Simulation summary

According to DFT (r2SCAN), the (0001) surface of Ra2Zr6N9 in P-31m has a work function of 2.58 eV.
According to r²SCAN+rVV10, the (01-11) surface of In2Se in P-3m1 has a work function of 3.63 eV.
According to DFT (r2SCAN), the (0001) surface of Zr13Hg6N8 in R-3m has a work function of 4.47 eV.
According to DFT (r2SCAN), the (110) surface of ErCo3Si2 in Imma (non-spin-polarized) has a work function of 4.50 eV.
At the DFT (r2SCAN) level, the (011) surface of Ca5Au2Pb4 in Pbam shows a work function of 3.16 eV.
At the DFT (r2SCAN) level, the (110) surface of TiNiZn2 in F-43m (non-spin-polarized) shows a work function of 4.37 eV.
According to DFT (r2SCAN), the (001) surface of CsSc4FeIrTe2 in P4/mmm (no spin) has a work function of 1.16 eV.
According to DFT (r2SCAN), the (13-3) surface of Rb3Sc8S12 in C2/m has a work function of 2.75 eV.
According to DFT (r2SCAN), the (110) surface of Fe6CuAlC in F-43m has a work function of 4.32 eV.
At the r²SCAN+rVV10 level, the (11-20) surface of AgAl3 in P6_3/mmc shows a work function of 4.34 eV.
According to DFT (r2SCAN), the (312) surface of Fe9Ga in P4/m has a work function of 4.06 eV.
According to DFT (r2SCAN), the (001) surface of CoP in Pnma has a work function of 5.12 eV.
According to DFT (r2SCAN), the (021) surface of D0a MoNi3 (non-spin-polarized) has a work function of 4.89 eV.
According to DFT (r2SCAN), the (100) surface of KBiO3 in Fd-3m has a work function of 3.07 eV.
According to DFT (r2SCAN), the (311) surface of C15 LaAl2 has a work function of 3.22 eV.
At the DFT (r2SCAN) level, the (111) surface of Mn3ZnB4 in Pmmm shows a work function of 4.79 eV.
At the DFT (r2SCAN) level, the (001) surface of Ni2Pt3Au2 in I4/mmm shows a work function of 5.28 eV.
According to DFT (r2SCAN), the (210) surface of Ti2MnFe in Fm-3m has a work function of 3.85 eV.
At the DFT (PBEsol) level, the (203) surface of ZnSc11N12 in Cmmm shows a work function of 4.22 eV.
According to DFT (r2SCAN), the (111) surface of Fe2C in Pnnm has a work function of 4.93 eV.
According to DFT (r2SCAN), the (012) surface of Pd7Se2 in P2_1/c has a work function of 4.96 eV.
At the DFT (r2SCAN) level, the (11-20) surface of NbAs in P-6m2 shows a work function of 4.40 eV.
At the DFT (r2SCAN) level, the (101) surface of ZrRuIr2 in P4/mmm shows a work function of 4.26 eV.
According to DFT (r2SCAN), the (100) surface of VTcSi4 in Cmmm has a work function of 4.18 eV.
According to DFT (r2SCAN), the (110) surface of SrCu9Si4 in I4/mcm has a work function of 3.28 eV.
At the DFT (r2SCAN) level, the (10-14) surface of KBa2SrRu2O9 in P6_3/mmc shows a work function of 3.39 eV.
According to r²SCAN+rVV10, the (001) surface of NiTh2N3 in Immm has a work function of 2.48 eV.
At the DFT (r2SCAN) level, the (013) surface of TbCrSi in Pnma shows a work function of 3.56 eV.
At the DFT (r2SCAN) level, the (10-17) surface of Sc2C in R-3m shows a work function of 3.14 eV.
According to DFT (r2SCAN), the (102) surface of LaPtGa6 in P4/mmm has a work function of 4.37 eV.
At the r²SCAN+rVV10 level, the (0001) surface of CsY3Te4 in R-3m shows a work function of 1.76 eV.
According to DFT (r2SCAN), the (0001) surface of Mg2Ni3Ga in R-3m (non-spin-polarized) has a work function of 3.74 eV.